Computed values

Calculations on a Si dangling bond (backed by two C and one N) with P in place of the Si near the interface of nitrided SiO2 on 4H-SiC(11-20) (0.7 Å into the 4H-SiC from interface 2) with TASK (remark: one site in one model; the same calculation in HSE06 missed its lab check) yield an ε(+1/0) − E_VBM, 4H-SiC of 0.28 eV.